{"formula": "clean (110) surface of molybdenum", "case": "C atom (in C10H9Ni; bonded to H and 2 C, and to 3 Mo of the surface) of reacted NiCp2 (split into C10H9Ni (on Mo) and H (on Mo)), coverage 0.89 per nm²", "xc": "r²SCAN ΔSCF on r²SCAN+rVV10 geometries", "remark": "its lab check passed, but had no case like this; other products may be lower", "C 1s core-level binding energy relative to E_F (calibrated against one experimental peak) [eV]": 284.46}
{"formula": "clean (111) surface of copper", "case": "C atom (in C8H24N4Ta; bonded to 3 H and N; one of 8 alike) of the adsorbed product of the step Ta(NMe2)5 → Ta(NMe2)4* + NMe2*, coverage 1.14 per nm²", "xc": "RPBE ΔSCF on r²SCAN+rVV10 geometries", "remark": "its lab check passed, but had no case like this; the product may have lower forms; the hole is probably overscreened in this small cell", "C 1s core-level binding energy relative to E_F (calibrated against one experimental peak) [eV]": 286.23}